When Ca on Al's site in InAl7N8 [Cm] (an ordered alloy, on the 2a site with 4 N neighbours at a mean 1.91 Å) is calculated with DD-RSH-CAM (remark: a further charge may be stable; this method missed its lab check), the highest stable charge q is 0.00 e and the lowest stable charge state q is -1 e.
We ran DD-PBE0 on a substitutional nitrogen impurity (N_O) in amorphous Ga2O3 (at an O site with original Ga–O bond lengths of 1.83, 1.91 and 1.92 Å) (remark: a learned potential made the glass; not checked against measurements, and a related check on crystals missed; a single hole may be bound too weakly; one site in one model) and found that its (1+/0) level's depth below the conduction band minimum is 2.73 eV, its (0/1-) level's depth below the conduction band minimum is 1.94 eV, its (1+/0) level relative to the valence band maximum is 2.00 eV and its (0/1-) level relative to the valence band maximum is 2.79 eV.
When Mo(NMe2)4 adsorbed on W(110), with half a layer of O in threefold hollows (2×1) (coverage 0.88 per nm², intact) is calculated with rev-vdW-DF2 (remark: not checked against measurements), the E_ads (negative for stable adsorption) is -2.02 eV.
We ran DFT (r2SCAN) on Ni substituting for Si at the Σ11 (113)[1-10] symmetric tilt grain boundary in fluorite NiSi2 (one antisite atom per 0.72 nm²) (remark: not checked against measurements) and found that its embrittling potency per antisite atom in the Rice-Wang model, in the sign convention negative = embrittler and positive = cohesion enhancer, for the most stable site on either fracture surface is 0.67 eV, its areal change in work of separation, antisite atom at its most stable site on either fracture surface is 0.15 J m⁻² and its E_seg^FS, antisite from bulk NiSi2 to its most stable site on either fracture surface (negative = binding) is 0.92 eV.
We ran PBE0-D3(BJ)//ωB97X-D3(BJ) on gaseous Ru(CO)4(NCMe) (name: (acetonitrile)tetracarbonylruthenium) (remark: not checked against measurements) and found that its VIE is 7.59 eV, its adiabatic ionization energy is 6.61 eV, its adiabatic electron affinity for forming the anion as weakly bound fragments is 1.46 eV and its vertical detachment energy of the anion (weakly bound fragments) is 3.31 eV.
When the TiSi2(131) surface step TiCl4(ad) → TiCl3(ad) + Cl(ad) (Strukturbericht C54, Si/Ti-terminated, cell edges a < b < c) is calculated with RPBE//rev-vdW-DF2 (remark: this method puts whole depositions too far uphill), the reaction energy relative to isolated adsorbed species, without coadsorbate interactions is -1.45 eV.
When the Σ5 (210)[001] symmetric tilt coincidence-site-lattice boundary in CsCl-type NiAl with P occupying the Ni site (on the most open Ni site of the GB, 1 solute/0.73 nm²) is calculated with DFT (r2SCAN) (remark: not checked against measurements), the ΔE_seg from a substitutional site in bulk NiAl (negative = attractive) is -0.48 eV.
We ran ωB97M-V//ωB97X-D3(BJ) on cleavage of the MoCl3Br–Cl bond in gas-phase MoCl4Br (remark: not checked against measurements) and found that its bond dissociation energy D_0 is 1.69 eV.
When the reaction CH3CHNCH3* → CH3CNCH3* + H* on Al-terminated θ-CuAl2(001) is calculated with RPBE//rev-vdW-DF2 (remark: not checked against measurements), the reaction energy relative to isolated adsorbed species, without coadsorbate interactions is 0.70 eV.
We ran HISS on interstitial Pt in α-quartz SiO2 [P3221] (net spin 1 μB at charge -1 and 0 μB at charge -2, in a metastable form at charge -2) (remark: one charge is never the lowest (negative U)) and found that its generalised configuration coordinate offset ΔQ between the -1 and -2 charge states is 6.38 amu^½ Å and its largest atom displacement on changing charge state, -1/-2 is 0.35 Å.
We ran rev-vdW-DF2 on the reaction Ir(MeCp)(chd)* → Ir(cyclo[C(CH2)CHCHCHCH])(chd)* + H* on Ir(111) precovered with 7.4 O per nm² (1.61 nm² cell, chd: 1,3-cyclohexadiene) (remark: this method missed its lab check on clean surfaces' barriers; the barrier may be too high, as the path starts above the reactants' lowest state; any barrier to entering the layer is left out) and found that its energy of the activated complex relative to the reactant in the gas phase is 0.04 eV.
We ran r2SCAN+rVV10 on w-Al0.75Sc0.25N with 8.33% As on the anion sublattice (σ = 0, monodomain, single SQS configuration, Al36Sc12N44As4) (remark: not checked against measurements) and found that its piezoelectric coefficient e33 is 2.21 C/m2, its piezoelectric coefficient e31 is -0.59 C/m2, its piezoelectric coefficient e15 is -0.21 C/m2 and its effective thin-film piezoelectric coefficient e31,f is -1.57 C/m2.
When the gas-phase dissociation InMe(OH) → InMe + OH is calculated with PBE0-D3(BJ)//ωB97X-D3(BJ) (remark: not checked against measurements), the bond dissociation energy D_0 is 2.42 eV.
When Cl-adsorbed Ag(111) (θ = 6.9 Cl/nm², initially adsorbate-free surface) (cell area 0.86 nm²) is calculated with r2SCAN+rVV10 (remark: this method missed its lab check on level shifts), the electron work function is 6.51 eV and the ΔΦ relative to the unmodified surface is 2.01 eV.
When a Ga atom (neighbours O at 1.84, 1.85 and 1.86 Å; nearest metal Zn at 2.62 Å; 3.08 Å from the defect) with the most spin in its sphere at an O vacancy holding one H (charge 0; as H on metal; the missing O was bonded to 2 Ga and 2 Zn; nearest metals Zn at 1.8 Å, Zn at 2.2 Å, Ga at 2.7 Å, Ga at 3.1 Å and Ga at 3.4 Å) in amorphous 1:3:6 indium-gallium-zinc oxide is calculated with LAK on r2SCAN geometries (remark: a learned potential made the glass; this form is never the stable one in HSE06), the s-orbital spin population in the atom's PAW sphere is 0.118 electrons, the atomic p spin population (PAW sphere) is 0.105 electrons and the n_d↑ − n_d↓ in the atom's PAW sphere is 0.009 electrons.
We ran HSE06 on r2SCAN geometries on an O atom (bonded to 3 In and 1 Zn at 2.05 to 2.28 Å) in amorphous 3:1:2 indium-gallium-zinc oxide (quenched structure 6, no defects) (remark: such values missed their lab check; a learned potential made the glass) and found that its ¹⁷O NMR quadrupolar coupling parameter C_Q is 2.34 MHz.
We ran RPBE on the Si atom adsorbed on the Si-terminated C40-VSi2(10-10) surface (surface reconstructed within the as-cleaved cell, lowest-energy structure found) (remark: the same calculation in r2SCAN missed its lab check on pure metals' adatoms; its lowest form is Si vacancy plus 2 × Si adatom; this form of the face wouldn't be stable in equilibrium) and found that its migration energy along [010] is 0.96 eV, its migration energy in the [010] direction referenced to the lowest metastable state on the path is 0.63 eV and its E‡ for migration parallel to [010], relative to the unreconstructed defect configuration is 0.63 eV.
When interstitial Li in Si2ON2 [Cmc21] is calculated with DD-RSH-CAM (remark: this charge state isn't settled), the minimum Li–O interatomic distance in charge state -1 is 1.76 Å and the minimum Li–O interatomic distance in charge state -3 is 1.78 Å.
We ran r2SCAN+rVV10 on the 180° domain wall on (010) in polar orthorhombic (Pca21) HfO2 (with the tetragonal pattern reversed and the polar layers shifted by half a cell, at -3% biaxial strain across the polar axis) (remark: not checked against measurements) and found that its calculated VBM–CBM gap (of a single domain, on the supercell's k-mesh) is 4.90 eV, its calculated VBM–CBM gap (with the walls, on the supercell's k-mesh) is 4.23 eV, its VBM energy measured from the VBM of a single domain is 0.54 eV and its conduction band minimum relative to that of a single domain is -0.13 eV.
When cerium-doped Hf0.5Zr0.5O2 in the polar Pca2_1 phase, Ce on 9.38% of cation sites (fully relaxed, one Zr15Hf14Ce3O64 SQS, lowest unconstrained polarization switching pathway found for 32 f.u.) is calculated with r2SCAN+rVV10 (remark: the saddle is unconfirmed), the V_TS per cation is 34.24 Å³ and the calculated VBM–CBM gap (at the transition state) is 2.48 eV.
When Fd-3m Si_(1−x)Sn_x with x = 0.781% (3.9×10²⁰ substitutional Sn atoms per cm³) (periodically repeated neutral dopants, lattice constants fixed at the undoped r2SCAN values, no SOC) is calculated with DFT (r2SCAN) (remark: not checked against measurements), the root-mean-square matrix element for electron scattering by dopants, multiplied by the cell volume, at wavevector transfer 0.58 Å⁻¹ and 0.04 eV from the band edge is 10 eV Å³.
We ran transition-state theory on r2SCAN+rVV10 on the reaction Ru(EtCp)2 → C14H17Ru* + H* (by C-H scission, on the surface's metal atoms; Ru(EtCp)2 = bis(ethylcyclopentadienyl)ruthenium) at a full inhibitor layer of hexanethiol (bound by HexSH → C6H13S* + ½ H2; 5.6 per nm²), less one molecule per cell, on pristine (100) surface of TiN (1.78 nm² slab cell, gas phase at 10 Pa) (remark: not checked against measurements; from a constrained structure, not a true saddle; with estimated vibrations) and found that its Arrhenius activation energy E_a with the adsorbed state as initial state, T = 250 °C is 3.17 eV, its log10 of the first-order pre-exponential factor for reaction of the adsorbed species in s⁻¹ at 250 °C is 13.5, its base-10 logarithm of the unimolecular rate constant from the adsorbed state in s⁻¹ at 250 °C is -17.1 and its lg of the reactive collision probability at the surface at 250 °C is -29.5.
When the reaction Si-OH + HF → Si-F + H2O of one molecule with one Si-OH bond in a-SiO2 with OH:Si = 1:6 (Si36O75H6 cell) (at one 1.61 Å bond picked as typical, with the attacked Si bonded to 4 O, and the leaving O to 1 H and 1 Si at an angle of 119° to the bond, with the molecule beside it, before it reacts) is calculated with r2SCAN+rVV10 (remark: the glass is a bond-switching model), the Bader charge on Si at the site of attack is 3.26 e, the Bader charge q(O) of the leaving atom is -1.46 e, the Bader charge on the F atom of the molecule is -0.78 e and the partial charge (Bader) on the transferred H is 0.75 e.
We ran DFT (LDA) on a superlattice built from repeated rutile TiO2/SiO2 (110) bilayers (2 and 2 cation planes in turn, stress-free, space group Pma2, the ideal rutile cell's axes a ≤ b) (remark: the same calculation in r2SCAN+rVV10 missed its lab check; functionals disagree on whether it's polar; the cell is polar, so this may be a frozen ferroelectric's response; its symmetry isn't settled; undoped rutile TiO2 comes out much too soft) and found that its soft-mode wavenumber along a is 202 1/cm, its soft-mode frequency ω_s in the b direction is 202 1/cm, its polar soft-mode frequency ω_SM along c is 24 1/cm, its relative contribution of the soft mode to the lattice dielectric constant along a is 0.12, its soft-mode fraction of the ionic dielectric constant along b is 0.12 and its fraction of the c-axis ionic permittivity due to the soft mode is 0.97.